H2O adsorbed on diamond(111), with one H on each top C atom, coverage 1.14 per nm², intact / CCSD(T)-corrected RPA+rSE//r2SCAN+rVV10 (remark: not checked against measurements) / adsorption energy (negative if bound) -0.09 eV
β-Si3N4 (space group P63/m), P on Si's site, charge -1, Cs symmetry, local vibrational mode: the only one found about its light atoms, mostly of atoms other than the defect's P, in a phonon gap / PBEsol at r2SCAN's lattice (remark: its lab check passed, but had no case like this; further local modes may be missing; may lie within the host's longitudinal optical band) / harmonic wavenumber 764 cm-1
hydroxylated monoclinic ZrO2(-111), with 4.5 bridging OH per nm², reaction MoCl5 → MoCl4* + Cl* at a full inhibitor layer of aniline (bound by aniline + OH* → C6H6N* + H2O; 2.3 per nm²), 1.33 nm² cell / r2SCAN+rVV10 (remark: an unconfirmed saddle; other bonds change too) / reacting Mo-O distance at the transition state 1.68 Å / reacting Cl-Zr distance at the transition state 2.59 Å / reacting Mo-Cl distance at the transition state 3.54 Å
gas-phase ligand exchange ScCp3 + Al(CH3)3 → Sc(CH3)Cp2 + Al(CH3)2Cp / transition-state theory with Eckart tunneling on r2SCAN-D4//ωB97X-D3(BJ) (remark: not checked against measurements; overstated, as the saddle lies below the reactants) / log10 of the rate constant in cm³ molecule⁻¹ s⁻¹ (100 °C, high-pressure limit) -15.0 / log10 of the rate constant in cm³ molecule⁻¹ s⁻¹ (200 °C, high-pressure limit) -14.8 / log10 of the rate constant in cm³ molecule⁻¹ s⁻¹ (300 °C, high-pressure limit) -14.7 / log10 of the rate constant in cm³ molecule⁻¹ s⁻¹ (400 °C, high-pressure limit) -14.7
isolated system of one neutral zinc atom and one neutral gold atom, lowest state found, referenced to the free atoms / scalar-relativistic MP2 (remark: not checked against measurements) / interaction energy (0.9 Å apart) 298.1 eV / interaction energy (1 Å apart) 187.4 eV / interaction energy (1.1 Å apart) 119.6 eV / interaction energy (1.2 Å apart) 75.39 eV / interaction energy (1.3 Å apart) 47.39 eV / interaction energy (1.4 Å apart) 29.48 eV
amorphous Al2O3 film surface with an areal OH density of 7.2/nm², MoO2Cl2 adsorbed on a full inhibitor layer of CF3C2H4SH (bound by CF3C2H4SH + OH* → C3H4SF3* + H2O; 2.7 per nm²), in-plane cell area 1.11 nm² / r2SCAN+rVV10 (remark: not checked against measurements; one patch of a glass that a learned potential made; the slab has a lower form) / molecular adsorption energy (negative if bound) -1.33 eV
free-standing (0001) film of 8 cation layers cut from layered hexagonal (P63/mmc) GaN, orientation given in the axes of a 3.3 × 3.3 × 4.7 Å cell, both faces clean / one-shot HSE06 on r2SCAN+rVV10 orbitals and geometries (remark: this method missed its lab check; the k-mesh can miss a band edge) / ionisation energy (from the bulk band edge, mean of both faces) 5.46 eV
Si(nPr)Cl3 adsorbed on W(110), with half a layer of O in threefold hollows (2×1), coverage 0.88 per nm², reacted: split into SiC3H7Cl2 (on O) and Cl (on W), 1 Si-Cl bond opened / rev-vdW-DF2 (remark: not checked against measurements; other products may be lower) / reactive adsorption energy from the gas (negative if exothermic) -1.61 eV
Si-terminated C54-TiSi2(111) with an adlayer of C6H6, slab cell with a surface area of 1.36 nm² / rev-vdW-DF2 (remark: not checked against measurements) / mean adsorption energy per adsorbate (negative if bound) (0.7 per nm²) -0.47 eV / mean adsorption energy per adsorbate (negative if bound) (1.5 per nm²) -0.49 eV / mean adsorption energy per adsorbate (negative if bound) (2.2 per nm²) -0.50 eV / mean adsorption energy per adsorbate (negative if bound) (2.9 per nm²) -0.52 eV
InGaZnO4 in the amorphous phase, O atom (neighbours Ga at 1.80 Å (which has 4 O), Ga at 1.98 Å (5 O), In at 2.15 Å (6 O)), defect-free quenched configuration #6, spectral broadening 1 eV, measured ZnO peak used as the energy calibration standard / r2SCAN with half a core hole (remark: such values missed their lab check; a learned potential made the glass) / onset of the O K-edge absorption (where the cross-section reaches 0.25 Mb) 532.21 eV / centroid of the O K-edge absorption (over 528 to 548 eV) 539.00 eV / peak energy of the O K-edge absorption (1st of 3 peaks) 535.0 eV / peak energy of the O K-edge absorption (2nd of 3 peaks) 537.2 eV / peak energy of the O K-edge absorption (3rd of 3 peaks) 540.5 eV
wurtzite-structure Al0.75Sc0.25N with 8.33% of its cation sites occupied by Y, (0001) layer under equibiaxial strain of -2%, one Al32Sc12Y4N48 special quasi-random cell, domain-wall-free polarity inversion through the h-BN-like layered structure / r2SCAN meta-GGA (remark: not checked against measurements) / switching barrier 425.6 meV per formula unit / energy of the reversed state relative to the start, with the dopants left in place 14.4 meV per formula unit
NiSi (space group Pnma), Sn migration by the vacancy mechanism, on Si's site, paired with a vacancy of Si, axes b < a < c / optB86b-vdW on r2SCAN geometries (remark: the same calculation in r2SCAN missed its lab check; an upper bound) / activation energy of diffusion at a fixed vacancy concentration 1.17 eV
gaseous MoCpH(CO), name: carbonyl(cyclopentadienyl)hydridomolybdenum / ωB97M-V//ωB97X-D3(BJ) / electronic energy of the triplet relative to the singlet 0.17 eV / electronic energy of the quintet relative to the singlet 0.21 eV
Hf-doped wurtzite GaN with Hf on 6.25% of cation sites and charge-compensating vacancies on 2.08% of cation sites, cell and ions relaxed to zero stress, one Ga44Hf3N48 SQS cell, single ferroelectric domain / r2SCAN+rVV10 (remark: not checked against measurements) / piezoelectric constant e33 0.93 C/m² / piezoelectric constant e31 -0.40 C/m² / piezoelectric constant e15 -0.30 C/m² / piezoelectric constant e31,f of a clamped film -0.66 C/m²
NbAu2 (space group P6/mmm) / LAK (remark: not checked against measurements; the lattice has imaginary phonons at 295 K in one or more functionals) / Fermi surface area summed over both spins 17.5 Å⁻² / mean Fermi velocity 7.86 ×10⁵ m/s / density of states at the Fermi level 0.265 states/(eV atom)
BeTe (space group F-43m), slip by 1/2[1-10] on (111), in the shuffle set / r2SCAN meta-GGA / slip vector length 4.001 Å
aqueous oxidation of the Si-H bond of Si(SiH3)2F-H (a cluster model of silicon) by H2O2 with HF, one-step oxidation mechanism, with 3 additional explicit waters, etchant as a preformed complex at 1 M / ωB97M-V/C-PCM//B3LYP-D4 (remark: this method missed its lab check) / Gibbs energy barrier at 25 °C (largest rise from the reactants or any minimum reached first) 109.3 kJ/mol / log10 of the Eyring rate per bond in s⁻¹ (25 °C, 1 mol/L of preassociated etchant) -6.4
Si(100)-(2×1), with one NH2 and one H on each dimer, and every NH2 on the same side of the row, inhibitor layer of butanethiol (bound by BuSH + NH2* → C4H9S* + NH3), 1.18 nm² cell / ωB97M-V//r2SCAN+rVV10 (remark: r2SCAN+rVV10 missed its lab check on layers' densities and losses; this layer may not form) / saturation coverage (until sites run out or further molecules gain over 0.5 eV less than the first) 3.4 molecules per nm²
gas-phase dissociation NH2I⁻ (in loosely held pieces) → NHI⁻ (as loosely held pieces) + H / ωB97M-V//ωB97X-D3(BJ) (remark: not checked against measurements; a ground state's spin is unsure) / dissociation energy at 0 K 3.92 eV
asymmetric 55.9° tilt grain boundary about [110], (-1 1 11)/(-7 7 5) in bcc Mo / PBEsol + Landauer transport (remark: the same calculation in r2SCAN missed its lab check) / specific resistance 0.950 fΩ m² / mean electron reflection probability (incident from the (-1 1 11) grain) 55.3 % / mean electron reflection probability (incident from the (-7 7 5) grain) 53.9 % / Landauer conductance per area 0.5751 ×10¹⁵ S/m²
clean strained-Si (001) surface (2×1, +1.5% in-plane strain), reaction Sn (adatom) + Si (top layer) → Sn (top layer) + Si (adatom) (incorporation of an adatom), in-plane supercell area 2.44 nm² / r2SCAN+rVV10 / mean length of the Sn atom's bonds to the host (as an adatom) 2.72 Å / mean length of the Sn atom's bonds to the host (in the top layer) 2.70 Å
the transition state of the gas-phase ligand exchange Al(CH3CH(CH3)O)(CH3)2 + Si2H6 → AlH(CH3)2 + CH3CH(CH3)OSiH2SiH3, singlet path / ωB97X-D3(BJ) / magnitude of the imaginary frequency 128 cm-1 / Al-Si distance (additional bond between the two reactants) 2.78 Å / Al-Si Mayer bond order (additional bond between the two reactants) 0.17 / total Hirshfeld charge on the first reactant's atoms 0.09 e
B-Nb2O5 (space group C2/c), interstitial Li / r2SCAN meta-GGA / distance from the Li atom to its nearest neighbour, O (charge 0) 1.88 Å
zinc-blende phase of AlN in which hafnium substitutes for 8.33% of the cations and carbon for 8.33% of the anions, fully relaxed, single Al44Hf4C4N44 SQS / r2SCAN+rVV10 / volume per cation site 21.71 Å³